potassium tetrachloroferrate(III) (P21/c, #14), Se dopant on a Cl site (site 2 of 4), 1 of 16 replaced
functional: r2SCAN
length of lattice vector a: 7.369 Å
cell length b: 10.04 Å
c-axis lattice parameter: 11.85 Å
mean separation between the doped site and its nearest neighbour (NN): 2.285 Å
lattice volume change on a per-atom basis: -0.085 %

Cu1 Ga1 O8 W2 (P2, #3), F dopant on an O site (site 4 of 4), 1 of 16 replaced
functional: PBEsol
length of lattice vector a: 4.599 Å
cell length b: 5.618 Å
c-axis lattice parameter: 4.984 Å
mean dopant-site bond length (CN = 3): 2.130 Å
lattice volume change on a per-atom basis: 0.951 %

Br1 P1 Pt1 (P3m1, #156), Ge dopant on a P site, 1 of 9 replaced
functional: r2SCAN+D3(BJ)
length of lattice vector a: 3.521 Å
c-axis lattice parameter: 5.963 Å
mean dopant-site bond length (CN = 3): 2.524 Å
lattice volume change on a per-atom basis: -2.245 %

Fe1 O3 S1 Sc2 (P-6m2, #187), Se dopant on a S site, 1 of 4 replaced
functional: PBEsol
length of lattice vector a: 3.326 Å
c-axis lattice parameter: 10.55 Å
mean dopant-site bond length (CN = 6): 2.681 Å
lattice volume change on a per-atom basis: 1.034 %